{"formula": "Cs2RbAsBr6", "sg": "#225", "xc": "HSE06@PBE", "calculated band gap [eV]": 3.71}
{"formula": "Y2TiAlO6", "sg": "#225", "xc": "PBE", "volume [Å³ per atom]": 11.0}